When the transition state for conversion of WO(CH₃O)Cl₃ and CH₃OH into WO(CH₃O)₂Cl₂ and HCl by homogeneous vapor-phase protonolysis (reaction path with spin multiplicity 1) is calculated with ωB97X-D3(BJ), the breaking tungsten–chlorine bond distance is 2.83 angstrom, the Mayer bond order of the breaking W–Cl bond is 0.39, the breaking hydrogen–oxygen bond distance is 1.31 angstrom, the Mayer bond order of the breaking H–O bond is 0.31, the forming W–O bond length is 1.99 angstrom and the W–O Mayer bond order (forming bond) is 0.78.